Computed values

HSEsol gives the (010) face of CaPb4S5 in Immm, #71 (8.8 Å slab) a CBM depth below vacuum of 3.10 eV.

DFT (r2SCAN) predicts that Ag6AsPO6 in R3, #146 has a mass per unit volume of 7.251 g/cc, a mean NN distance of 1.951 Å, a lattice parameter a of 8.066 Å, a cell parameter along the c axis of 10.35 Å, an average bond length from As to its 3 closest atoms of 1.751 Å and an average bond length from P to its 3 closest atoms of 1.571 Å.

DFT (r2SCAN) gives the (100) surface of Ru3CoAl4 in I4/mmm (8.3 Å film) a surface energy of 2.47 J/m2.

DFT (r2SCAN) gives La5Rh2Bi in Fmmm, #69 a cell parameter along the c axis of 14.07 Å.

DFT (PBEsol) predicts that La2IrRhB2N2 in P-4m2, #115 (remark: without LO-TO splitting) has a highest phonon wavenumber at q = 0 (without LO–TO splitting) of 943 cm⁻¹.

HSE06+D3 predicts that an atomically thin sheet of ScBi2SbSe6 in Cm, #8 (layer count 2) has a mean NN distance of 2.743 Å, a thickness d from the bottommost to the topmost atom of 16.59 Å and a mean layer spacing of 9.810 Å.

MS-PBEl predicts that the (110) face of Al2GeTe in I-42d, #122 (14.8 Å slab) (remark: doubtful: it includes the strain energy of another functional's geometry) has a surface energy of 0.63 J/m2.

HISS gives a neutral vanadium-on-P antisite defect (9-fold site) in VNiP in P-62m, #189 (27-atom simulation cell) an electronic DOS in a window of about ±0.4 eV centered on the Fermi energy of 0.322 states/eV per atom.

r2SCAN+rVV10 gives Si substituting for P in CsTaP2O8 in C2/m (1 in 6) a calculated widest band gap in the vicinity of the Fermi level of 3.194 eV and a calculated E_gap (HOMO-LUMO) of 0.854 eV.

r2SCAN+SOC predicts that neutral V_B (site 2 of 2) in Rh6B2Sn3Bi2 in P-62m, #189 (26-atom simulation cell) has an electronic DOS in a window of about ±0.4 eV centered on the Fermi energy of 0.400 states/eV per atom.

DFT (PBEsol) predicts that Y2Pt in Pnma, #62 has an electronic DOS in a window of about ±0.4 eV centered on the Fermi energy of 0.926 states/eV per atom.

DFT (r2SCAN) gives the (001) face of Co2PtNi8 in C2/m, #12 (16.1 Å slab) a mean NN distance of 2.422 Å, a film thickness t from the outermost nuclear positions of 15.59 Å and a min. internuclear distance of 2.374 Å.

rev-vdW-DF2 predicts that L12 TiCo3 in Pm-3m, #221 has an electronic DOS in a window of about ±0.4 eV centered on the Fermi energy of 1.289 states/eV per atom, a spin polarization ratio near the Fermi energy of -45.30 % and a largest single-site spin moment (m_max) of 0.970 μ_B.

DFT (r2SCAN) gives Pd3NiZn2 in Cmmm, #65 (remark: doubtful) a ΔEf of -0.39 eV/atom.

DFT (PBEsol) predicts that the (001) face of Hf2Nb2C3 in C2/m, #12 (16.0 Å slab) has a surface energy of 2.54 J/m2.

hybrid DFT (HSE06) predicts that the (110) surface of CaYAuSn in F-43m (5.2 Å film) (remark: doubtful: it includes the strain energy of another functional's geometry) has a surface energy of 0.65 J/m2.

DFT (r2SCAN) predicts that Y_La (12-fold site) in MgLaSn2 in I-42m, #121 (site fraction 1/8) has a lattice parameter a of 8.349 Å, a cell parameter along the c axis of 12.47 Å, a mean distance between the dopant and its 12 nearest neighbours of 3.391 Å and a per-atom volume change ΔV/V0 of -1.096 %.

MACE-MPA-0 (machine-learned potential) predicts that Nb2CP in P63/mmc has a volume of 13.7 Å3/atom.

DFT (r2SCAN) predicts that Ni10InSn5 in Immm, #71 has a ΔEf of -0.06 eV/atom.

HSE12s+SOC predicts that the (100) face of ordered In0.4Ga0.4Al0.2As in I-4m2, #119 (4.1 Å slab) has a calculated band gap of 2.05 eV.

hybrid DFT (HSE06) gives the (100) face of KMnCl3 in P4/mbm, #127 (6.9 Å slab) (remark: not the ground state) a magnetic moment of 1.00 μ_B/atom.

hybrid DFT (HSE06) predicts that neutral V_P (site 1 of 3) in Y6P5As in C2/m, #12 (36-atom simulation cell) has an electronic DOS in a window of about ±0.4 eV centered on the Fermi energy of 0.139 states/eV per atom.

DFT (PBEsol) gives the (001) face of HfCoSi2 in Cmcm, #63 (5.8 Å slab) an E_vac − EF of 4.53 eV.

DFT (PBEsol) gives Ti2Pd3Ag in P4/mmm, #123 a lowest optical phonon frequency at Γ (imaginary shown as negative) of 73.04 cm⁻¹.

DFT (r2SCAN) gives the (100) surface of Fe3Pt2Ni in C2/m (12.8 Å film) a magnetic moment of 1.79 μ_B/atom.

DFT (r2SCAN) gives the (001) face of Nb2Ru in I4/mmm, #139 (14.4 Å slab) an electronic DOS in a window of about ±0.2 eV centered on the Fermi energy of 1.335 states/eV per atom.

PET-MAD-S 1.6 (machine-learned potential) gives Y4As2PSb in Cmmm a volume of 25.4 Å3/atom.

DFT (r2SCAN) gives As_S (next to 4 Cd) in ordered Cd0.75Zn0.25S0.5Te0.5 in Pm, #6 (site fraction 1/8) a substitution energy of 2.19 eV.

DFT (r2SCAN) predicts that Ti3WGeSi7 in P2, #3 has an electronic DOS in a window of about ±0.4 eV centered on the Fermi energy of 0.290 states/eV per atom.

OFR2 gives CdSnAsSb in R3m, #160 an electronic DOS in a window of about ±0.4 eV centered on the Fermi energy of 0.104 states/eV per atom.

rev-vdW-DF2 predicts that ordered AlTa0.5Nb0.5O4 in Cm, #8 has a calculated widest band gap in the vicinity of the Fermi level of 3.775 eV and a calculated E_gap (HOMO-LUMO) of 3.775 eV.

r2SCAN+SOC predicts that Zr2NbRh in P4/mmm, #123 has an electronic DOS in a window of about ±0.2 eV centered on the Fermi energy of 0.968 states/eV per atom and an average Fermi velocity of 3.539 10⁵ m/s.